{"compound": "transition state of the gas-phase abstraction Sn(N(CH3)2)4 + CH3 → Sn(CH3NCH2)(N(CH3)2)3 + CH4", "system": "reaction path with spin multiplicity 2", "method": "ωB97X-D3(BJ)", "imaginary frequency magnitude [1/cm]": 1440, "Hirshfeld fragment charge (first reactant) [e]": 0.06, "fragment spin population of reactant 1": 0.45}
{"compound": "IrHF₅ + AlH₃ → IrH₂F₄ + AlH₂F TS (ligand exchange, gas phase)", "system": "quartet path, step 1 of 2", "method": "ωB97X-D3(BJ)", "imaginary frequency magnitude [1/cm]": 324, "length of the additional F-Al bond between the two reactants [angstrom]": 1.88, "Mayer bond order of the additional F–Al bond between the two reactants": 0.53, "Hirshfeld fragment charge (first reactant) [e]": -0.11, "fragment spin population of reactant 1": 2.01}
{"compound": "transition state for the gas-phase abstraction reaction Al(C₂H₅)₃ + CF₃ → Al(CH₃CH)(C₂H₅)₂ + CHF₃", "system": "reaction path with spin multiplicity 2", "method": "ωB97X-D3(BJ)", "imaginary frequency magnitude [1/cm]": 1182, "Hirshfeld fragment charge (first reactant) [e]": -0.03, "fragment spin population of reactant 1": 0.45}
{"compound": "HfI₄ + In(CH₃)₃ → Hf(CH₃)I₃ + In(CH₃)₂I TS (ligand exchange, gas phase)", "system": "step 1 of 2 on the singlet surface", "method": "ωB97X-D3(BJ)", "imaginary frequency magnitude [1/cm]": 23, "Hirshfeld fragment charge (first reactant) [e]": 0.21}
{"compound": "the transition state of the gas-phase ligand exchange HfI4 + GeH4 → HfHI3 + GeH3I", "system": "singlet path", "method": "ωB97X-D3(BJ)", "imaginary frequency magnitude [1/cm]": 180, "length of the additional Hf-Ge bond between the two reactants [angstrom]": 2.87, "Mayer bond order of the additional Hf–Ge bond between the two reactants": 0.36, "length of the additional Hf-H bond between the two reactants [angstrom]": 2.28, "Mayer bond order of the additional Hf–H bond between the two reactants": 0.18, "Hirshfeld fragment charge (first reactant) [e]": -0.10}
{"compound": "transition state of the gas-phase abstraction Cu(dmap)2 + H → Cu(CH3N(CH3)CH2C(CH3)O)(dmap) + H2", "system": "singlet path; dmap: 1-dimethylamino-2-propoxide", "method": "ωB97X-D3(BJ)", "remark": "spin-contaminated", "imaginary frequency magnitude [1/cm]": 426, "Hirshfeld fragment charge (first reactant) [e]": 0.03, "magnitude of the summed atomic spin populations of the first reactant": 0.72}
{"compound": "transition structure for IrH₂(CH₃)(PF₃)₃ formation from IrH(PF₃)₃ and CH₄ by gas-phase oxidative addition", "system": "on the singlet potential energy surface", "method": "ωB97X-D3(BJ)", "imaginary frequency magnitude [1/cm]": 936, "Hirshfeld fragment charge (first reactant) [e]": -0.03}
{"compound": "SiF₄ + SiCl(CH₃)₃ → SiClF₃ + SiF(CH₃)₃ TS (ligand exchange, gas phase)", "system": "on the singlet potential energy surface", "method": "ωB97X-D3(BJ)", "imaginary frequency magnitude [1/cm]": 191, "Hirshfeld fragment charge (first reactant) [e]": -0.24}